Calculated properties

1. cubic LaAlO3(110)/γ-Bi2MoO6(120) stack: r2SCAN+rVV10 work of separation W_sep 1.25 J/m², minimum interfacial distance 1.87 Å, interface dipole potential step ΔV -0.561 eV
2. P63/mmc GaS(0001) on P-3m1 SrMg2Bi2(0001): r2SCAN+rVV10 work of separation W_sep 0.259 J/m², minimum interfacial distance 2.99 Å, interface dipole potential step ΔV 0.0278 eV
3. Fm-3m Ir(111) on P63/mmc Hf(0001): r2SCAN+rVV10 work of separation W_sep 6.26 J/m², minimum interfacial distance 2.53 Å, Φ(Ir) − Φ(Hf) 0.969 eV
4. rock-salt LiF(100)/rhombohedral KPrS2(10-14) stack: r2SCAN+rVV10 work of separation W_sep 0.417 J/m², minimum interfacial distance 2.52 Å, interface dipole potential step ΔV -0.624 eV
5. tetragonal PbTiO3(100)/tetragonal BaTiO3(100) stack: r2SCAN+rVV10 work of separation W_sep 2.63 J/m², minimum interfacial distance 1.99 Å, interface dipole potential step ΔV 3.14 eV
6. Fm-3m Co2MnSi(110) on P42/mnm ZnF2(100): r2SCAN+rVV10 (remark: this method failed a lab check: work of separation) work of separation W_sep 0.735 J/m²
7. Ir(111)/HfSiO4(101) stack: r2SCAN+rVV10 (remark: this method failed a lab check: a work of adhesion's change between two substrates) work of separation W_sep 1.17 J/m², Wad (capped at 2γ_metal) 1.17 J/m², angle of contact 127 degrees
8. hexagonal MoTe2(0001)/rhombohedral CrGeTe3(0001) stack: r2SCAN+rVV10 work of separation W_sep 0.301 J/m², minimum interfacial distance 3.90 Å, interface dipole potential step ΔV -0.0638 eV